Computed values

clean Ir(111), surface Ir atom (bonded to 9 Ir, and to Cl and Mo of the adsorbate; 0.1 Å above the adsorbate-free surface's top heavy atom) beside intact adsorbed MoO2Cl2, coverage 0.98 per nm² by RPBE ΔSCF on r²SCAN+rVV10 geometries (remark: its lab check passed, but had no case like this; partly dissociated, with a bond stretched by over 18%; at best metastable, as a reacted form is lower) -> E$_B$(Ir 4f7/2) (E$_F$ = 0, calibrated to one experimental line) 60.53 eV, XPS chemical shift of Ir 4f7/2 from the substrate component -0.28 eV